According to B3LYP-D4/C-PCM with no outer waters, the water-solvated [Ta(C5H9NO2)(OH)5] complex (octahedral, singlet, ligand bound by 1 carboxyl O, protonated at amine N; ligand, in any protonation state: L-prolinate) has a Ta–O(carboxyl) distance of 2.213 Å, a shortest Ta–O(hydroxide) distance of 1.951 Å and a longest Ta–OH bond of 2.006 Å.